Computed values

## H_ad on free-standing ML 2H-WSe₂
rev-vdW-DF2 results
remark: the same atoms are lower as another defect; not checked against measurements
binding energy of the free neutral atom to the sheet (positive if bound): 0.48 eV

## single Ti atom adsorbed on free-standing puckered GeS monolayer
r2SCAN+rVV10 results
remark: the same atoms are lower as another defect; not checked against measurements
binding energy of the free neutral atom to the sheet (positive if bound): 3.26 eV

## F_ad on free-standing ML 2H-MoSe₂
rev-vdW-DF2 results
remark: not checked against measurements
binding energy of the free neutral atom to the sheet (positive if bound): 1.95 eV

## W_ad on free-standing ML 2H-MoS₂
HSE results
remark: the same atoms are lower as another defect; not checked against measurements
binding energy of the free neutral atom to the sheet (positive if bound): 1.63 eV

## Ru_ad on free-standing ML 2H-WS₂
HSE results
remark: not checked against measurements
binding energy of the free neutral atom to the sheet (positive if bound): 1.68 eV

## an adatom of Mg on free-standing monolayer h-BN
rev-vdW-DF2 results
remark: not checked against measurements
binding energy of the free neutral atom to the sheet (positive if bound): 0.15 eV

## isolated Sb adatom on an unsupported 1T-SnSe₂ monolayer
rev-vdW-DF2 results
remark: depends on the cell's size; not checked against measurements
binding energy of the free neutral atom to the sheet (positive if bound): 2.49 eV

## Na adatom on free-standing phosphorene
r2SCAN+rVV10 results
remark: depends on the cell's size; not checked against measurements
binding energy of the free neutral atom to the sheet (positive if bound): 1.62 eV